{"formula": "InAl₈", "sg": "#139", "case": "In_{Al}⁰ (next to 11 Al and 1 In), 27-atom simulation cell", "xc": "DFT-HSE06", "remark": "doubtful", "average DOS within approximately ±0.4 eV of the Fermi level [states/eV per atom]": 0.390}
{"formula": "Mo₄SSe₄Te₃", "sg": "#8", "case": "Mo_{Se}⁰ (site 4 of 4), 24-atom simulation cell", "xc": "DFT-HSE06", "calculated largest eigenvalue gap in the neighborhood of the Fermi level [eV]": 1.010, "calculated E_LUMO − E_HOMO [eV]": 1.010, "net μ_spin per cell [μB]": 2, "max. atomic spin moment m_s [μB]": 2.277}
{"formula": "Ta₅Rh", "sg": "#65", "case": "V_{Ta}⁰ (next to 8 Ta), supercell of 36 atoms, under tantalum-rich conditions", "xc": "DFT-r2SCAN", "ΔE_f [eV]": 2.87}
{"formula": "Ti₃MoCo₂Cu₂", "sg": "#99", "xc": "DFT-r2SCAN", "average DOS within approximately ±0.4 eV of the Fermi level [states/eV per atom]": 0.673}